{"compound": "gas-phase reaction Al(CH3CH2CH2CH2)(CH3)2 → AlH(CH3)2 + CH3CH2CHCH2", "method": "ωB97M(2)//PBE0-D3(BJ)", "remark": "the same calculation in ωB97M-V missed its lab check", "enthalpy change for the reaction at 298 K [kJ/mol]": 116.0}
{"compound": "gas-phase reaction Hf(MeCp)2Me(OMe) + NH3 → Hf(MeCp)Me(NH2)(OMe) + MeCpH", "method": "ωB97M-V//PBE0-D3(BJ)", "remark": "not checked against measurements", "ΔH(298 K) of reaction [kJ/mol]": 72.2, "Gibbs free energy change of the reaction at 298 K and 1 bar [kJ/mol]": 55, "Gibbs free energy change of the reaction at 500 K and 1 bar [kJ/mol]": 42, "Gibbs free energy change of the reaction at 700 K and 1 bar [kJ/mol]": 29}
{"compound": "gas-phase reaction RuO4 + HOSiH2OSiH2OH → RuO3(OSiH2OSiH2OH)(OH)", "system": "second reactant: a molecular model of a pair of neighbouring silanols; surface modeled: silica", "method": "PBE0-D3(BJ)//ωB97X-D3(BJ) (ωB97X-V for some structures)", "remark": "not checked against measurements; the new group bends back onto the metal, which a surface may not allow; a species has a lower, rearranged form", "molar reaction enthalpy Δ_rH at T = 298 K [kJ/mol]": 85.3}
{"compound": "gas-phase reaction Se(OtBu)2 → Se(OH)(OtBu) + Me2C=CH2", "method": "ωB97M(2)//PBE0-D3(BJ)", "remark": "not checked against measurements", "ΔH(298 K) of reaction [kJ/mol]": 77.4}
{"compound": "gas-phase reaction TeCl2 + H2O → TeCl(OH) + HCl", "method": "ωB97M-V//PBE0-D3(BJ)", "remark": "not checked against measurements", "ΔH(298 K) of reaction [kJ/mol]": 44.4, "Gibbs free energy change of the reaction at 298 K and 1 bar [kJ/mol]": 44, "Gibbs free energy change of the reaction at 500 K and 1 bar [kJ/mol]": 43, "Gibbs free energy change of the reaction at 700 K and 1 bar [kJ/mol]": 42}
{"compound": "gas-phase reaction Ti(NiPr2)4 → TiH(NiPr2)3 + iPrN=CMe2", "method": "PBE0-D3(BJ)", "remark": "not checked against measurements", "ΔH(298 K) of reaction [kJ/mol]": 114.2, "ΔS_rxn at 298 K and 1 bar [J/(mol K)]": 258}
{"compound": "gas-phase oxidative addition of H2 to Pt(CH3)2(CO) to form PtH2(CH3)2(CO)", "method": "PBE0-D3(BJ)//ωB97X-D3(BJ)", "remark": "the same calculation in ωB97M-V missed its lab check on transition metals' reaction enthalpies; a species has a lower, rearranged form; strong spin-orbit coupling is left out; a species is a high-lying triplet, not what would really form", "molar reaction enthalpy Δ_rH at T = 298 K [kJ/mol]": 170.7}
{"compound": "gas-phase reaction SiMe2(OMe)2 + NH3 → SiMe(NH2)(OMe)2 + CH4", "method": "CCSD(T)//PBE0-D3(BJ)", "ΔH(298 K) of reaction [kJ/mol]": -66.8}
{"compound": "the gas-phase reaction MoO2Br2 + SiF(OSiH3)3 → MoO(OSi(OSiH3)3)Br2F", "system": "second reactant: a molecular model of a fluoride; surface modeled: silica", "method": "ωB97M-V//ωB97X-D3(BJ)", "remark": "not checked against measurements; the new group bends back onto the metal, which a surface may not allow", "molar reaction enthalpy Δ_rH at T = 298 K [kJ/mol]": -2.1, "Gibbs free energy of the products relative to the reactants at 100 °C and 1 bar [kJ/mol]": 74.8, "Gibbs free energy of the products relative to the reactants at 200 °C and 1 bar [kJ/mol]": 95.3, "Gibbs free energy of the products relative to the reactants at 300 °C and 1 bar [kJ/mol]": 115.6, "Gibbs free energy of the products relative to the reactants at 400 °C and 1 bar [kJ/mol]": 135.6}
{"compound": "gas-phase conversion of SiH2Cl2 to SiHCl2SiCl3 via silylation by SiHCl3 with release of H2", "method": "r²SCAN-D4//ωB97X-D3(BJ)", "remark": "not checked against measurements", "molar reaction enthalpy Δ_rH at T = 298 K [kJ/mol]": 9.5}
{"compound": "Si(OCH3)4 + Si2H6 → SiH(OCH3)3 + CH3OSiH2SiH3 (gas-phase ligand exchange)", "method": "CCSD(T)//ωB97X-D3(BJ)", "remark": "not checked against measurements", "molar reaction enthalpy Δ_rH at T = 298 K [kJ/mol]": 43.5}
{"compound": "abstraction HfCl4(g) + SiCl3(g) → HfCl3(g) + SiCl4(g)", "method": "PBE0-D3(BJ)//ωB97X-D3(BJ)", "remark": "the same calculation in ωB97M-V missed its lab check on transition metals' reaction enthalpies; strong spin-orbit coupling is left out", "molar reaction enthalpy Δ_rH at T = 298 K [kJ/mol]": 48.0}
{"compound": "gas-phase reaction AlBr2I → AlBrI + Br", "method": "rev-vdW-DF2//PBE0-D3(BJ)", "remark": "not checked against measurements", "enthalpy change for the reaction at 298 K [kJ/mol]": 381.0}
{"compound": "the gas-phase reaction cyclo[C(C(CH2)(CH3))CHCHC(CH3)CHCH] → cyclo[C(C(CH2)2)CHCHC(CH3)CHCH] + H", "method": "PBE0-D3(BJ)", "enthalpy change for the reaction at 298 K [kJ/mol]": 352.4, "ΔS_rxn (298 K, 1 bar) [J/(mol K)]": 110}
{"compound": "the gas-phase ligand exchange TiI4 + AlH(CH3)2 → TiHI3 + Al(CH3)2I", "method": "ωB97M-V//ωB97X-D3(BJ)", "remark": "not checked against measurements", "molar reaction enthalpy Δ_rH at T = 298 K [kJ/mol]": -4.4, "Gibbs free energy of the products relative to the reactants at 100 °C and 1 bar [kJ/mol]": -14.5, "Gibbs free energy of the products relative to the reactants at 200 °C and 1 bar [kJ/mol]": -17.8, "Gibbs free energy of the products relative to the reactants at 300 °C and 1 bar [kJ/mol]": -21.2, "Gibbs free energy of the products relative to the reactants at 400 °C and 1 bar [kJ/mol]": -24.8}
{"compound": "the gas-phase abstraction SiH2Cl2 + CH3 → SiH2Cl + CH3Cl", "method": "r²SCAN-D4//ωB97X-D3(BJ)", "molar reaction enthalpy Δ_rH at T = 298 K [kJ/mol]": 115.8}
{"compound": "GeCl4 + Al(C2H5)3 → GeCl3CH2CH3 + Al(C2H5)2Cl (gas-phase ligand exchange)", "method": "PW6B95-D3(BJ)//ωB97X-D3(BJ)", "remark": "not checked against measurements", "molar reaction enthalpy Δ_rH at T = 298 K [kJ/mol]": -137.1}
{"compound": "gas-phase reaction Sc(OtBu)3 + NH3 → Sc(NH2)(OtBu)2 + tBuOH", "method": "CCSD(T)//PBE0-D3(BJ)", "remark": "not checked against measurements", "ΔH(298 K) of reaction [kJ/mol]": 81.2}
{"compound": "gas-phase reaction SiH3(OPh) → SiH2 + phenol", "method": "r²SCAN-D4//PBE0-D3(BJ)", "remark": "not checked against measurements", "ΔH(298 K) of reaction [kJ/mol]": 324.7}
{"compound": "the gas-phase oxidative addition Ir(EtCp) + H2O → IrH(EtCp)(OH)", "method": "CCSD(T)//ωB97X-D3(BJ)", "remark": "the same calculation in ωB97M-V missed its lab check on transition metals' reaction enthalpies; strong spin-orbit coupling is left out", "molar reaction enthalpy Δ_rH at T = 298 K [kJ/mol]": -288.3}
{"compound": "the gas-phase reaction Mo((CH3)3CN)2(N(CH3)2)2 → MoH((CH3)3CN)2(N(CH3)2) + CH3NCH2", "method": "optB88-vdW//PBE0-D3(BJ)", "remark": "not checked against measurements", "enthalpy change for the reaction at 298 K [kJ/mol]": 149.8}
{"compound": "gas-phase reaction AlH2(iPr-amd) → AlH(iPr-amd) + H", "system": "iPr-amd: N,N'-diisopropylacetamidinate", "method": "CCSD(T)//PBE0-D3(BJ)", "remark": "not checked against measurements", "enthalpy change for the reaction at 298 K [kJ/mol]": 366.4}
{"compound": "protonolysis reaction PtCl2(CO)2 + CH3CH(CH3)OH → Pt(CH3CH(CH3)O)Cl(CO)2 + HCl in the gas phase", "method": "CCSD(T)//ωB97X-D3(BJ)", "remark": "the same calculation in ωB97M-V missed its lab check on transition metals' reaction enthalpies", "molar reaction enthalpy Δ_rH at T = 298 K [kJ/mol]": 65.1}
{"compound": "gas-phase reaction MoCl5 + cyclo[NHSiH2NHSiH2] → Mo(cyclo[NSiH2NHSiH2])Cl4 + HCl", "system": "second reactant: a molecular model of a silazane ring of two Si; surface modeled: silicon nitride", "method": "PBE0-D3(BJ)//ωB97X-D3(BJ)", "remark": "not checked against measurements; a structure keeps a stray imaginary mode", "molar reaction enthalpy Δ_rH at T = 298 K [kJ/mol]": -47.7}